Computed values

Crystal	Case	Theory	Remark	Result
diamond-cubic Ge	point defect Mg_Ge, at the measured lattice, charge -1, spin 1/2, about Cs symmetry, nucleus: Ge with 4 Ge at 2.45 Å, 3.89 Å from the atom with the most spin	PBEsol on HSE06 geometries	not fully relaxed; probably depends on the cell's size; sensitive to the k-mesh	net spin on the atom (in its Voronoi cell) 0.021 electrons
amorphous ternary oxide containing indium and zinc in a mole ratio of 5 to 1	11 non-hydroxyl O atoms (those within 4 Å of the defect) at interstitial H (charge +1; as a hydroxyl; nearest metals In at 2.4 Å, In at 2.6 Å, Zn at 2.8 Å, In at 2.8 Å and In at 2.8 Å)	r2SCAN	not checked against measurements; a learned potential made the glass; without the cell's charged background, about 0.2 eV higher per unit of positive charge	mean initial-state O 1s binding-energy shift (relative to the same atoms without the defect) 0.17 eV